{"compound": "HCl-covered AlN(10-10) (6.5 HCl/nm², initially bare)", "system": "periodic surface cell, 0.93 nm² in area", "method": "r2SCAN+rVV10", "valence band edge of the top half of the slab, referenced to the vacuum level [eV]": -7.04, "local LUMO energy in the slab's upper half (vacuum level as zero) [eV]": -2.88}